Calculated properties

compound; symmetry; theory; magnetic moment [μB/atom]
orthorhombic RbAlTaO3F3; #24; r2SCAN; 0.00
tetragonal CoMn2O6; #136; r2SCAN+U; 0.00